First-principles data

Within r²SCAN, the 14 O atoms (those within 4 Å of the defect) at interstitial H (charge -1; as H on metal; nearest metals In at 1.8 Å, Zn at 2.5 Å, Ga at 2.9 Å, In at 3.1 Å and Ga at 3.1 Å) in InGaZnO₄ (amorphous, quench rate = 3 K/ps) (remark: not checked against measurements; a learned potential made the glass; usually not the lowest form at this charge; includes a lasting rearrangement of the glass; without the cell's charged background, about 0.2 eV higher per unit of positive charge) is found to have a mean O 1s binding energy shift in the initial-state approximation, relative to the same atoms without the defect of -0.21 eV.